Computed values

According to DFT-r2SCAN, tetragonal Nb₃InBi in P4/nmm has a magnetization M of 0.00 μB/atom. According to r²SCAN+rVV10, hexagonal YZr₂Te₃ in P-62m (remark: the magnetic order is undecided) has a magnetization M of 0.00 μB/atom. According to DFT-r2SCAN, tetragonal RbLiS in P4/nmm has a magnetization M of 0.00 μB/atom. At the DFT-r2SCAN level, orthorhombic Nb₄Mn₂Be₅Si in Amm2 shows a magnetization M of 0.00 μB/atom. According to DFT-r2SCAN, CuMnFeO3 in P21/m has a magnetization M of 0.00 μB/atom. At the DFT-r2SCAN level, orthorhombic Li₂CaCrC₂H₂ in Cmcm shows a magnetization M of 0.01 μB/atom. At the r²SCAN+rVV10 level, xenotime YPO4 in I41/amd shows a magnetization M of 0.00 μB/atom. At the DFT-r2SCAN level, wurtzite-derived BeCN₂ shows a magnetization M of 0.00 μB/atom. At the DFT-r2SCAN level, tetragonal Fe₄GeSi₄ in P4mm shows a magnetization M of 0.00 μB/atom. At the r²SCAN+rVV10 level, monoclinic Pd₃InAs₃ in Pm shows a magnetization M of 0.00 μB/atom. According to DFT-r2SCAN, LiBa3Sc2InAs2O5 in I-4m2 has a magnetization M of 0.00 μB/atom. According to r²SCAN+U+rVV10, rhombohedral NiNbF₈ in R3 (remark: the magnetic order is undecided) has a magnetization M of 0.17 μB/atom. At the DFT-r2SCAN level, trigonal SrSnO in P3m1 shows a magnetization M of 0.00 μB/atom. At the r²SCAN+U level, Li4Pb3Ni3Nb2O16 in C2/m shows a magnetization M of 0.00 μB/atom. According to r²SCAN+rVV10, BiTeS4 in P1 has a magnetization M of 0.00 μB/atom. According to r²SCAN+rVV10, trigonal BaMgO₂ in P3₁21 has a magnetization M of 0.00 μB/atom. At the DFT-HSE06 level, tetragonal MnFeSe₂ in I-42d shows a magnetization M of 0.25 μB/atom. According to DFT-r2SCAN, monoclinic ScOF in P2₁/c has a magnetization M of 0.00 μB/atom. According to DFT-r2SCAN, monoclinic Rb₂RuO₄ in P2₁/c has a magnetization M of 0.00 μB/atom. According to DFT-r2SCAN, hexagonal Ti₄Mn₂C₅As in P6₃/mmc has a magnetization M of 0.00 μB/atom. At the DFT-r2SCAN level, trigonal NbV₂C₂Se₂ in P-3m1 (remark: the magnetic order is undecided) shows a magnetization M of 0.11 μB/atom. According to DFT-r2SCAN, Lu3Ni3Bi4 in I-43d has a magnetization M of 0.00 μB/atom. According to DFT-r2SCAN, orthorhombic ZrGaGe₆ in Pmma has a magnetization M of 0.00 μB/atom. At the r²SCAN+U level, orthorhombic NiPd₂O₃ in Pmna shows a magnetization M of 0.00 μB/atom. At the DFT-r2SCAN level, trigonal W₃CrFe₆Ge₂ in P3m1 shows a magnetization M of 1.34 μB/atom. According to DFT-r2SCAN, orthorhombic VCu₂Zn in Pmmm (remark: the magnetic order is undecided) has a magnetization M of 0.00 μB/atom. At the r²SCAN+U level, monoclinic Mg₁₄Cd₄Ni₃O₂₁ in C2/m (remark: the magnetic order is undecided) shows a magnetization M of 0.14 μB/atom. At the DFT-r2SCAN level, monoclinic Mn₂Co₄Ga in P2₁/m shows a magnetization M of 1.96 μB/atom. According to DFT-r2SCAN, tetragonal MnGe₂O₆ in P4₂/mnm has a magnetization M of 0.00 μB/atom. According to r²SCAN+U+rVV10, YCoTiI7 in P-3 (remark: the magnetic order is undecided) has a magnetization M of 0.00 μB/atom. At the r²SCAN+rVV10 level, orthorhombic Co₃Bi in Cmcm shows a magnetization M of 0.00 μB/atom. At the DFT-r2SCAN level, cubic TiGa₂Sn₂ in Pn-3m shows a magnetization M of 0.00 μB/atom.